{"formula": "cubic MgY₂O₄", "sg": "Fd3̄m", "xc": "r2SCAN", "remark": "without LO-TO splitting", "highest phonon wavenumber at q = 0 (without LO–TO splitting) [1/cm]": 554}
{"formula": "SrInN", "sg": "P4/nmm", "xc": "r2SCAN", "volume [Å³ per atom]": 20.9}
{"formula": "tetragonal MgZn₄", "sg": "I4/m", "xc": "MACE-MPA-0 (machine-learned potential)", "bulk modulus B [GPa]": 54}
{"formula": "monoclinic InGaSe₂", "sg": "C2/c", "xc": "PBEsol", "ΔH_f [eV per atom]": -0.47}